Simulation summary

## TiTaSe4 (P2/m)
r2SCAN+rVV10 results
Ti 3d contribution to N(E_F) in states per eV per Ti atom: 0.86
Ta 5d contribution to N(E_F) in states per eV per Ta atom: 0.82
Se 4p contribution to N(E_F) in states per eV per Se atom: 0.12

## cubic BaAg7F12 (Im-3)
DFT (r2SCAN) results
Ag 4d contribution to N(E_F) in states per eV per Ag atom: 0.86
Ba 5d contribution to N(E_F) in states per eV per Ba atom: 0.013
F 2p contribution to N(E_F) in states per eV per F atom: 0.25

## orthorhombic RhPdZnIn (Pmmm)
DFT (r2SCAN) results
Rh 4d contribution to N(E_F) in states per eV per Rh atom: 0.35
Pd 4d contribution to N(E_F) in states per eV per Pd atom: 0.084
Zn 3d contribution to N(E_F) in states per eV per Zn atom: 0.006
In 5s contribution to N(E_F) in states per eV per In atom: 0.044
In 5p contribution to N(E_F) in states per eV per In atom: 0.22

## orthorhombic YbPdGa (Pnma)
DFT (r2SCAN) results
Yb 5d contribution to N(E_F) in states per eV per Yb atom: 0.51
Yb 4f contribution to N(E_F) in states per eV per Yb atom: 1.23
Pd 4d contribution to N(E_F) in states per eV per Pd atom: 0.21
Ga 4s contribution to N(E_F) in states per eV per Ga atom: 0.042
Ga 4p contribution to N(E_F) in states per eV per Ga atom: 0.72

## tetragonal MgTi4Ir5 (P4/mmm)
DFT (r2SCAN) results
Ti 3d contribution to N(E_F) in states per eV per Ti atom: 0.91
Ir 5d contribution to N(E_F) in states per eV per Ir atom: 0.29

## orthorhombic Sc2CoB6 (Pbam)
DFT (r2SCAN) results
Sc 3d contribution to N(E_F) in states per eV per Sc atom: 0.37
Co 3d contribution to N(E_F) in states per eV per Co atom: 0.62
B 2p contribution to N(E_F) in states per eV per B atom: 0.11

## HfTi2NbC4 (P2/m)
DFT (r2SCAN) results
Hf 5d contribution to N(E_F) in states per eV per Hf atom: 0.16
Ti 3d contribution to N(E_F) in states per eV per Ti atom: 0.29
Nb 4d contribution to N(E_F) in states per eV per Nb atom: 0.33
C 2p contribution to N(E_F) in states per eV per C atom: 0.14

## hexagonal Zr5Sb3P (P63/mcm)
DFT (r2SCAN) results
Zr 4d contribution to N(E_F) in states per eV per Zr atom: 0.94
Sb 5s contribution to N(E_F) in states per eV per Sb atom: 0.025
Sb 5p contribution to N(E_F) in states per eV per Sb atom: 0.15
P 3p contribution to N(E_F) in states per eV per P atom: 0.24

## tetragonal Hf4MoGe3 (I4/mcm)
DFT (r2SCAN) results
Hf 5d contribution to N(E_F) in states per eV per Hf atom: 0.45
Mo 4d contribution to N(E_F) in states per eV per Mo atom: 0.56
Ge 4s contribution to N(E_F) in states per eV per Ge atom: 0.009
Ge 4p contribution to N(E_F) in states per eV per Ge atom: 0.068

## cubic KZn13 (Fm-3c)
DFT (r2SCAN) results
Zn 3d contribution to N(E_F) in states per eV per Zn atom: 0.002

## Ca2Au7Zn12 (P-6)
DFT (r2SCAN) results
Ca 3d contribution to N(E_F) in states per eV per Ca atom: 0.41
Au 5d contribution to N(E_F) in states per eV per Au atom: 0.058
Zn 3d contribution to N(E_F) in states per eV per Zn atom: 0.006

## monoclinic ordered La4Sb1.5As1.5 (C2)
r2SCAN+rVV10 results
La 5d contribution to N(E_F) in states per eV per La atom: 1.35
La 4f contribution to N(E_F) in states per eV per La atom: 0.13
Sb 5s contribution to N(E_F) in states per eV per Sb atom: 0.009
Sb 5p contribution to N(E_F) in states per eV per Sb atom: 0.14
As 4s contribution to N(E_F) in states per eV per As atom: 0.009
As 4p contribution to N(E_F) in states per eV per As atom: 0.13

## monoclinic Hg2Ga2Br7 (Cm)
r2SCAN+rVV10 results
Hg 5d contribution to N(E_F) in states per eV per Hg atom: 0.019
Ga 4s contribution to N(E_F) in states per eV per Ga atom: 0.045
Ga 4p contribution to N(E_F) in states per eV per Ga atom: 0.046
Br 4p contribution to N(E_F) in states per eV per Br atom: 0.095

## monoclinic ZrCoZn3 (P21/m)
DFT (r2SCAN) results
Zr 4d contribution to N(E_F) in states per eV per Zr atom: 1.03
Co 3d contribution to N(E_F) in states per eV per Co atom: 0.59
Zn 3d contribution to N(E_F) in states per eV per Zn atom: 0.013

## trigonal LaMgRh2Si2 (P-3m1)
DFT (r2SCAN) results
La 5d contribution to N(E_F) in states per eV per La atom: 0.55
La 4f contribution to N(E_F) in states per eV per La atom: 0.11
Rh 4d contribution to N(E_F) in states per eV per Rh atom: 0.46
Si 3p contribution to N(E_F) in states per eV per Si atom: 0.39

## ScCo2Si2 (I4/mmm)
DFT (r2SCAN) results
Sc 3d contribution to N(E_F) in states per eV per Sc atom: 0.60
Co 3d contribution to N(E_F) in states per eV per Co atom: 0.48
Si 3p contribution to N(E_F) in states per eV per Si atom: 0.16

## cubic RhAu7 (Fm-3m)
DFT (r2SCAN) results
Rh 4d contribution to N(E_F) in states per eV per Rh atom: 1.48
Au 5d contribution to N(E_F) in states per eV per Au atom: 0.20

## WRhP2 (P63/mmc)
DFT (r2SCAN) results
W 5d contribution to N(E_F) in states per eV per W atom: 0.47
Rh 4d contribution to N(E_F) in states per eV per Rh atom: 0.59
P 3p contribution to N(E_F) in states per eV per P atom: 0.29

## trigonal Mg2Pd3Al (P-3m1)
DFT (r2SCAN) results
Pd 4d contribution to N(E_F) in states per eV per Pd atom: 0.23
Al 3p contribution to N(E_F) in states per eV per Al atom: 0.60

## monoclinic YScC (C2/m)
r2SCAN+rVV10 results
Y 4d contribution to N(E_F) in states per eV per Y atom: 0.65
Sc 3d contribution to N(E_F) in states per eV per Sc atom: 0.50
C 2p contribution to N(E_F) in states per eV per C atom: 0.053

## orthorhombic SrMg10Zn2 (Fmmm)
DFT (r2SCAN) results
Sr 4d contribution to N(E_F) in states per eV per Sr atom: 1.04
Zn 3d contribution to N(E_F) in states per eV per Zn atom: 0.004

## Sr3Pd2Al3 (Pnma)
DFT (r2SCAN) results
Sr 4d contribution to N(E_F) in states per eV per Sr atom: 0.58
Pd 4d contribution to N(E_F) in states per eV per Pd atom: 0.24
Al 3p contribution to N(E_F) in states per eV per Al atom: 0.86

## Pt2SnGe2 (C2/m)
DFT (r2SCAN) results
Pt 5d contribution to N(E_F) in states per eV per Pt atom: 0.23
Sn 5s contribution to N(E_F) in states per eV per Sn atom: 0.079
Sn 5p contribution to N(E_F) in states per eV per Sn atom: 0.48
Ge 4s contribution to N(E_F) in states per eV per Ge atom: 0.10
Ge 4p contribution to N(E_F) in states per eV per Ge atom: 0.22

## orthorhombic Ba3AgGa4 (Pmmn)
DFT (r2SCAN) results
Ba 5d contribution to N(E_F) in states per eV per Ba atom: 0.23
Ag 4d contribution to N(E_F) in states per eV per Ag atom: 0.050
Ga 4s contribution to N(E_F) in states per eV per Ga atom: 0.034
Ga 4p contribution to N(E_F) in states per eV per Ga atom: 0.39

## orthorhombic LaY4Te5 (Immm)
r2SCAN+rVV10 results
La 5d contribution to N(E_F) in states per eV per La atom: 0.90
La 4f contribution to N(E_F) in states per eV per La atom: 0.25
Y 4d contribution to N(E_F) in states per eV per Y atom: 0.96
Te 5s contribution to N(E_F) in states per eV per Te atom: 0.009
Te 5p contribution to N(E_F) in states per eV per Te atom: 0.082

## trigonal Ta3MoZn8 (P3m1)
DFT (r2SCAN) results
Ta 5d contribution to N(E_F) in states per eV per Ta atom: 0.74
Mo 4d contribution to N(E_F) in states per eV per Mo atom: 0.85
Zn 3d contribution to N(E_F) in states per eV per Zn atom: 0.017

## tetragonal ZrV2Ru3 (P4/mmm)
DFT (r2SCAN) results
Zr 4d contribution to N(E_F) in states per eV per Zr atom: 1.09
V 3d contribution to N(E_F) in states per eV per V atom: 0.79
Ru 4d contribution to N(E_F) in states per eV per Ru atom: 0.45

## BaMg3Ge2 (C2/m)
DFT (r2SCAN) results
Ba 5d contribution to N(E_F) in states per eV per Ba atom: 0.31
Ge 4s contribution to N(E_F) in states per eV per Ge atom: 0.014
Ge 4p contribution to N(E_F) in states per eV per Ge atom: 0.63

## orthorhombic CaAgZn10 (Pmmm)
DFT (r2SCAN) results
Ca 3d contribution to N(E_F) in states per eV per Ca atom: 0.77
Ag 4d contribution to N(E_F) in states per eV per Ag atom: 0.042
Zn 3d contribution to N(E_F) in states per eV per Zn atom: 0.008

## Y3CrPt12 (P4/mmm)
DFT (r2SCAN) results
Y 4d contribution to N(E_F) in states per eV per Y atom: 0.23
Cr 3d contribution to N(E_F) in states per eV per Cr atom: 1.55
Pt 5d contribution to N(E_F) in states per eV per Pt atom: 0.83

## tetragonal BaSr2Pt2 (P4/mbm)
DFT (r2SCAN) results
Ba 5d contribution to N(E_F) in states per eV per Ba atom: 0.30
Sr 4d contribution to N(E_F) in states per eV per Sr atom: 0.13
Pt 5d contribution to N(E_F) in states per eV per Pt atom: 0.054

## orthorhombic ZrTa3Co2 (Fmm2)
DFT (r2SCAN) results
Zr 4d contribution to N(E_F) in states per eV per Zr atom: 0.77
Ta 5d contribution to N(E_F) in states per eV per Ta atom: 0.82
Co 3d contribution to N(E_F) in states per eV per Co atom: 0.65